Computed values

Task: estimate the DFT-PBEsol result for Ga<sub>2</sub>Ag<sub>3</sub>Ca [Cmmm] (+1% (001) biaxial strain).
Answer: density of states within about 0.2 eV of the Fermi level 0.354 states/eV per atom, energy relative to the unstrained cell 1.554 meV/atom and mean in-plane stress, positive in tension 1.280 GPa

Task: estimate the DFT-HSE06 result for MgCd3Zn2Se6 [P1].
Answer: calculated band gap 2.07 eV

Q: What does DFT-r2SCAN give for InPdZr [P6<sub>3</sub>/mmc]?
A: The formation energy is -0.65 eV/atom.

Q: What does CHGNet 0.3.0 (machine-learned potential) give for CsCl-type iron monosilicide (-1% (110) biaxial strain)?
A: The volume is 10.4 Å³/atom.

Task: estimate the DFT-r2SCAN result for ZnCd<sub>2</sub>S<sub>3</sub> [P6<sub>3</sub>mc].
Answer: lowest optical phonon at the zone centre (negative if imaginary) 26.88 cm⁻¹, mean lattice thermal conductivity at 300 K 7.811 W/(m K), lattice thermal conductivity across the c axis at 300 K 8.302 W/(m K), lattice thermal conductivity along the c axis at 300 K 6.828 W/(m K) and mean lattice thermal conductivity at 300 K with a single isotope of each element 8.115 W/(m K)

Q: What does DFT-PBEsol give for Co2P2SeS [P21]?
A: The bulk modulus is 168 GPa.

Q: What does HSE06+D3 give for Br<sub>2</sub>ICl [C2/m]?
A: The calculated band gap is 2.26 eV.

Task: estimate the PBEsol+D3(BJ)-ATM result for Al<sub>2</sub>Se<sub>5</sub> [I4/m] (-0.5% (001) biaxial strain).
Answer: energy relative to the unstrained cell 0.287 meV/atom and mean in-plane stress, positive in tension -0.422 GPa

Task: estimate the optB88-vdW result for AlGaS<sub>3</sub> [Cc].
Answer: calculated band gap 2.30 eV

Q: What does DFT-HSE06 give for monoclinic LuYLi₆As₄ [C2/m, #12] (remark: without LO-TO splitting)?
A: The highest zone-center phonon is 468 cm-1.

Q: What does PBEsol+D3(BJ) give for Na<sub>2</sub>CsBN<sub>2</sub> [I4/mmm]?
A: The lowest optical phonon at the zone centre (negative if imaginary) is 108.0 cm⁻¹.

Q: What does AM05 give for Mg3Pd2AuGa3 [P-62m]?
A: The volume is 16.6 Å³/atom.